{"compound": "P1 Rb1 Rh1", "space_group": "P4/nmm, No. 129", "method": "r2SCAN meta-GGA", "theoretical band gap [eV]": 0.00}
{"compound": "Dy1 Ni1 Zn1", "space_group": "P-62m, No. 189", "method": "r2SCAN meta-GGA", "remark": "4f levels left out", "theoretical band gap [eV]": 0.00}